Computed values

We ran r²SCAN on Sn_Ga–V_Ga in IGZO [P2/m] (-2 charge state, Ga and Zn arranged in ordered rows) (remark: such values missed their lab check, which had only other elements) and found that its initial-state Zn 2p binding-energy shift from the perfect crystal (mean over 2 atoms 2.9 Å from the defect's centre, the lower in value of 2 sorts there) is -1.04 eV, its initial-state Zn 2p binding-energy shift from the perfect crystal (mean over 2 atoms 2.9 Å from the defect's centre, the higher in value of 2 sorts there) is -0.65 eV, its initial-state Ga 2p binding-energy shift from the perfect crystal (one atom 3.6 Å from the defect's centre) is -0.94 eV and its initial-state Zn 2p binding-energy shift from the perfect crystal (mean over 2 atoms 4.3 Å from the defect's centre) is -0.88 eV. When a vacancy of Zn next to interstitial H in wurtzite ZnO [P63mc] (charge -1) is calculated with r²SCAN (remark: such values missed their lab check, which had only other elements), the initial-state Zn 2p binding-energy shift from the perfect crystal (mean over 3 atoms 2.9 Å from the defect's centre) is -0.06 eV, the initial-state Zn 2p binding-energy shift from the perfect crystal (one atom 3.1 Å from the defect's centre) is -0.58 eV, the initial-state Zn 2p binding-energy shift from the perfect crystal (mean over 2 atoms 3.2 Å from the defect's centre) is -0.62 eV, the initial-state Zn 2p binding-energy shift from the perfect crystal (mean over 2 atoms 3.4 Å from the defect's centre) is -0.65 eV and the initial-state Zn 2p binding-energy shift from the perfect crystal (mean over 2 atoms 3.6 Å from the defect's centre) is -0.65 eV.